ZnCuAgSiTe4 (space group I-4, no. 82), carriers: holes, per-atom: 0.1 by r²SCAN => r2SCAN Tc for p-type doping of 0.1 holes per atom 0.6 K, superconducting critical temperature Tc at a hole doping of 0.1 per atom (anisotropic theory, r2SCAN) 0.7 K, electron-phonon coupling strength calculated with r2SCAN at a hole concentration of 0.1 per atom 0.44, logarithmic average phonon frequency ω_log at 0.1 holes per atom in r2SCAN 9.3 meV
HgAg2GeSe4 (space group I-4, no. 82), carriers: holes, per-atom: 0.1 by r²SCAN => r2SCAN Tc for p-type doping of 0.1 holes per atom 1.1 K, superconducting critical temperature Tc at a hole doping of 0.1 per atom (anisotropic theory, r2SCAN) 1.2 K, electron-phonon coupling strength calculated with r2SCAN at a hole concentration of 0.1 per atom 0.56, logarithmic average phonon frequency ω_log at 0.1 holes per atom in r2SCAN 6.3 meV